## Hf<sub>3</sub>Zn<sub>2</sub>In, thin film exposing the (101) face, ~12 Å thick ({301} of the parent tetragonal lattice)
HSE results
density of states within about 0.2 eV of the Fermi energy: 0.763 states/eV per atom

## HfNi4Si2 (space group P42/mnm), neutral Hf-on-Ni antisite, 28-atom cell
optB88-vdW results
density of states within about 0.4 eV of the Fermi energy: 0.679 states/eV per atom

## (11-20) anti-CdCl2-type cesium monoxide surface, 6.2 Å thick
GGA-PBEsol results
surface energy per unit area: 0.2 J/m^2

## SrInBi2 (space group P4/mmm), neutral Sr-on-In antisite, 32-atom cell, from the pure elements
r2SCAN+SOC results
remark: doubtful: it includes the strain energy of another functional's geometry
ΔE<sub>f</sub>: -1.1 eV

## In<sub>5</sub>AlN<sub>3</sub>As<sub>3</sub> (space group P31m)
PET-OMAD-S (machine-learned potential) results
Debye temperature from elastic constants: 235.2 K

## 4Hb-TaSe2 (space group P63/mmc), Sc substituting for Ta (site 1 of 2), 1 in 16
r²SCAN results
remark: doubtful: it includes the strain energy of another functional's geometry
substitutional energy: -2.3 eV

## Ta<sub>2</sub>W<sub>3</sub>C<sub>5</sub> (space group Amm2), neutral W vacancy (site 2 of 2), 30-atom simulation cell, with respect to the elemental phases
r2SCAN+D3(BJ) results
remark: doubtful: it includes the strain energy of another functional's geometry
ΔE<sub>f</sub>: 5.4 eV

## Cs3RbGe2Cl6Br2 (space group Amm2)
r²SCAN results
volume: 35 A^3/atom

## Sc<sub>3</sub>Mn<sub>2</sub>IrGe<sub>3</sub> (space group Amm2)
N12 results
volume: 16 A^3/atom

## KUF6 (space group R-3), (11-20) surface, 7.7 Å film
r²SCAN results
valence band maximum below the vacuum level: 7.1 eV

## MgZn<sub>5</sub>S<sub>5</sub>Te (space group P3m1), As substituting for S (site 5 of 5), substitution level 1/15
HSE results
remark: doubtful
net spin magnetization integrated over the cell: 0.000 Bohr magnetons
maximum local spin moment: 0.138 Bohr magnetons

## La<sub>2</sub>PdGa (space group P4/mmm)
r²SCAN results
length of lattice vector a: 3.672 Å
cell parameter along the c axis: 7.652 Å
ρ: 7.305 g/cm³
average nearest-neighbor distance: 3.204 Å
closest atom–atom distance: 3.181 Å

## barium monoxide, thin film exposing the (10-10) face, t ≈ 8 Å, outermost Ba atoms replaced with Sr
HSE results
computed smallest direct gap: 2.993 eV

## Mn3Fe3Co2Ni2 (space group P4mm)
PET-OMat-S (machine-learned potential) results
heat of formation: 0.0 eV/atom

## Li<sub>2</sub>Cu<sub>2</sub>In<sub>8</sub>AsP<sub>3</sub>S<sub>8</sub> (space group Pm)
r²SCAN results
heat of formation: -0.7 eV/atom

## eulytite (bismuth orthosilicate), Li substituting for Bi, substitution level 1/8
HISS results
computed energy separation between the highest filled and lowest empty states: 2.942 eV